Computed values

wurtzite ZnO (space group P63mc), Os on Zn's site, charge +3, spin 1/2, about Cs symmetry, nucleus: Os with 5 O at 1.79 to 2.07 Å, part of the defect and with the most spin / r2SCAN on HSE06 geometries / Voronoi atomic spin population ρ: 0.659 electrons
4H-SiC, Si-site Al next to Si-site B, 4H polytype, charge -1, spin 1/2, on the hexagonal site of Si and the quasi-cubic site of Si, about Cs symmetry, nucleus: C with 4 Si at 1.88 to 1.89 Å, 2.95 Å from the atom with the most spin / r2SCAN on HSE06 geometries / Voronoi atomic spin population ρ: 0.037 electrons
wurtzite AlN (space group P63mc), C on N's site next to Hf on Al's site, charge -1, spin 1/2, about Cs symmetry, nucleus: Hf with 1 C at 2.05 Å and 3 N at 2.06 to 2.14 Å, part of the defect and with the most spin / PBEsol on HSE06 geometries / Voronoi atomic spin population ρ: 0.216 electrons
monoclinic HfO<sub>2</sub>, Hf-site Ca next to Hf-site Ta, charge 0, spin 1/2, about C1 symmetry, nucleus: Ta with 7 O at 1.87 to 2.24 Å, part of the defect, 3.85 Å from the atom with the most spin / HSE06 (remark: this charge is never the stable one) / Voronoi atomic spin population ρ: 0.000 electrons
HfZrO4 (space group Pc), Au on Hf's site, polar orthorhombic phase, Hf and Zr in alternate (001) planes, charge 0, spin 1/2, about C1 symmetry, nucleus: Au with 5 O at 2.00 to 2.20 Å, part of the defect, 2.2 Å from the atom with the most spin / DD-PBE0 on HSE06 geometries / Voronoi atomic spin population ρ: 0.338 electrons
tetragonal rutile SnO<sub>2</sub>, Sn-site Y, charge +1, spin 1, about C2v symmetry, nucleus: Sn with 6 O at 2.00 to 2.16 Å, 2.16 Å from the atom with the most spin, mean of 2 alike / HSE06 / Voronoi atomic spin population ρ: -0.006 electrons / PAW-sphere s spin population of the atom: -0.003 electrons / spin-up minus spin-down p occupation in the atom's PAW sphere: -0.006 electrons / d-orbital spin population in the atom's PAW sphere: -0.003 electrons / atomic f spin population ρ<sub>f</sub> (PAW sphere): 0.001 electrons
cubic GaP, Ga-site Cd next to P-site O, charge -1, spin 1/2, about C3v symmetry, nucleus: P with 4 Ga at 2.36 to 2.38 Å, 6.08 Å from the atom with the most spin, mean of 6 alike / HSE06 (remark: this charge is never the stable one; probably depends on the cell's size) / Voronoi atomic spin population ρ: 0.009 electrons / PAW-sphere s spin population of the atom: 0.003 electrons / spin-up minus spin-down p occupation in the atom's PAW sphere: 0.002 electrons
monoclinic ZrO2 (space group P21/c), Cl on O's site next to interstitial H, charge -1, spin 1/2, on the O site with 3 Zr at a mean 2.09 Å, about C1 symmetry, nucleus: Zr with 7 O at 2.05 to 2.34 Å and 1 Cl at 3.28 Å, 4.02 Å from the atom with the most spin / HSE06 / Voronoi atomic spin population ρ: 0.026 electrons / PAW-sphere s spin population of the atom: 0.002 electrons / d-orbital spin population in the atom's PAW sphere: 0.020 electrons
hexagonal La<sub>2</sub>O<sub>3</sub>, La-site Cu, charge -1, spin 1/2, about Cs symmetry, nucleus: La with 7 O at 2.34 to 2.94 Å, 5.01 Å from the atom with the most spin / HSE06 / Voronoi atomic spin population ρ: 0.003 electrons / spin-up minus spin-down p occupation in the atom's PAW sphere: 0.001 electrons / d-orbital spin population in the atom's PAW sphere: 0.001 electrons
diamond cubic Si, Pt on a lattice site next to Te on a lattice site, charge +1, spin 1/2, about Cs symmetry, nucleus: Si with 4 Si at 2.35 to 2.37 Å, 3.88 Å from the atom with the most spin, mean of 2 alike / r2SCAN on HSE06 geometries / Voronoi atomic spin population ρ: 0.042 electrons
diamond-cubic Ge, vanadium in an interstitial position, at the measured lattice, charge +2, spin 3/2, about Td symmetry, nucleus: Ge with 4 Ge at 2.44 to 2.45 Å, 6.19 Å from the atom with the most spin, mean of 12 alike / DD-PBE0 on HSE06 geometries / Voronoi atomic spin population ρ: 0.003 electrons
β-Ga<sub>2</sub>O<sub>3</sub> (space group C2/m, #12), O-site C next to Ga-site Si, charge 0, spin 1/2, on the Ga site with 4 O at a mean 1.84 Å and the O site with 3 Ga at a mean 1.87 Å, about C1 symmetry, nucleus: C with 1 Si at 1.77 Å and 2 Ga at 1.89 to 1.94 Å, part of the defect and with the most spin / r2SCAN on HSE06 geometries / Voronoi atomic spin population ρ: 0.799 electrons
zinc-blende InP, P-site O next to In-site Si, charge +1, spin 1/2, about Cs symmetry, nucleus: In with 4 P at 2.55 to 2.58 Å, 4.17 Å from the atom with the most spin, mean of 2 alike / PBEsol on HSE06 geometries (remark: this charge is never the stable one) / Voronoi atomic spin population ρ: 0.008 electrons
alpha-Al2O3 (space group R-3c), Hf on Al's site next to a vacancy of Al, charge -3, spin 1/2, about C1 symmetry, nucleus: Hf with 6 O at 1.91 to 2.26 Å, part of the defect and with the most spin / HSE06 / Voronoi atomic spin population ρ: 0.670 electrons / PAW-sphere s spin population of the atom: 0.003 electrons / spin-up minus spin-down p occupation in the atom's PAW sphere: 0.005 electrons / d-orbital spin population in the atom's PAW sphere: 0.644 electrons
bixbyite In<sub>2</sub>O<sub>3</sub>, O-site N next to In-site Zn, charge -1, spin 1/2, on the In site with 6 O at a mean 2.19 Å, about C1 symmetry, nucleus: Zn with 5 O at 2.01 to 2.22 Å, part of the defect, 2.63 Å from the atom with the most spin / r2SCAN on HSE06 geometries / Voronoi atomic spin population ρ: 0.017 electrons
C (space group Fd-3m, #227), Zr on a lattice site, charge +1, spin 1/2, about Cs symmetry, nucleus: C with 4 C at 1.51 to 1.55 Å, 2.19 Å from the atom with the most spin, mean of 2 alike / r2SCAN on HSE06 geometries / Voronoi atomic spin population ρ: 0.012 electrons